Formula; Space group; System; Method; Remark; Result
Rb2SeI2Cl4; I4/m; Cl vacancy; r2SCAN+rVV10 with HSE06 band edges; -; "number of unpaired electrons per defect of charge +1 0.00; number of unpaired electrons per defect of charge 0 1; number of unpaired electrons per defect of charge -1 0.00"
LuMoO₄Br; P-1; (01-1) facet, outermost layer O, subsurface Br and Lu, from the bulk band edges; HSE; -; ionization energy 8.28 eV
Ba₂Pd₂Ga₃; C2/m; (001) facet, outermost layer Ga, subsurface Ba; r²SCAN; -; γ_surf 0.66 J/m²
RhAl0.25Mn0.75; Pm-3m; random alloy; r²SCAN; -; average volume per atom 13.8 Å³ per atom
Fe₂(C₂O₄)(HPO₄)₂·2H₂O; P-1; -; r2SCAN+U+rVV10; -; "electron affinity of the monolayer 4.33 eV; layer thickness z_max − z_min from atomic coordinates 5.26 Å; bulk interlayer spacing 5.61 Å; shortest interlayer contact distance d_min 1.67 Å"
Ga₂TeS₂; I4₁md; substitutional Si on the Ga site (Si_Ga); HSE; -; "(-/+) transition level above the valence band 2.29 eV; (-/+) transition level below the conduction band 0.73 eV"
MgZn₂O₃; Imm2; substitutional Li on the Mg site (Li_Mg); DD-RSH-CAM; further charges may be stable; "(-/0) acceptor level above the valence band 1.87 eV; (-/0) acceptor level below the conduction band 3.04 eV"
IrSiS; P2₁/c; interstitial H (Hᵢ); r2SCAN with HSE06 band edges; further charges may be stable; "zero-phonon line for hole capture in charge state -1 1.34 eV; lattice relaxation energy for hole capture by the -1 charge state 0.47 eV; ⟨ħω⟩ (h⁺ capture, initial q = -1) 31 meV; lower bound on the electron–phonon coupling strength (Huang–Rhys S) for hole capture at defect charge -1 15.5; classical energy barrier for hole capture by multiphonon emission at charge -1 0.39 eV; emission peak energy for radiative hole capture in charge state -1 0.86 eV"
ErMoO₄F; P2₁/c; substitutional Zr on the Er site (Zr_Er); DD-RSH-CAM; "further charges may be stable; 4f levels left out"; "(0/+) donor level above the valence band 5.26 eV; (0/+) donor level below the conduction band 1.72 eV"
SrTi₂O₅; C2; (001) facet, outermost layer a half-occupied layer of Sr, subsurface O, from the bulk band edges; r²SCAN; -; ionization energy 4.76 eV
Ag₃P₁₁; Cm; (11-1) facet, outermost layer a half-occupied layer of Ag, subsurface AgP, from the bulk band edges; HSE; -; electron affinity (EA) 3.70 eV
Ca₂TiO₄; Pnma; Ca monovacancy (V_Ca), under growth conditions most conducive to the defect, on the 4a site at (0, 0, 0); r2SCAN with HSE06 band edges; further charges may be stable; formation energy (EF = Eg/2) 1.99 eV